DFT results

At the RPBE level, the (10-10) surface of Li3Pd3Be2 [P-62m] shows an adsorption energy of H by RPBE of -0.28 eV, an adsorption energy of S by RPBE of -2.26 eV and an adsorption energy of H less that of S by RPBE of 1.98 eV.
According to G0W0 from r2SCAN (with r2SCAN's spin-orbit coupling added), Zn3BeTe4 [P-43m] has a theoretical least direct gap by G0W0 with spin-orbit coupling of 2.88 eV and a theoretical excess of the least direct gap over the band gap by G0W0 with spin-orbit coupling of 0.00 eV.